Calculated properties

When a surface Ru atom (bonded to 6 Al and 4 Ru, and to Si and Cl of the adsorbate; 0.2 Å above the adsorbate-free surface's top heavy atom; one of 2 alike) beside reacted SiMe2Cl2 (split into C2H6Si (on Ru) and 2 × Cl (on Al and Ru)) on bare RuAl(110) (coverage 1.00 per nm²) is calculated with RPBE ΔSCF on r2SCAN+rVV10 geometries (remark: its lab check passed, but had no case like this; other products may be lower), the Ru 3d5/2 relative binding energy (substrate line set to zero) is 0.27 eV.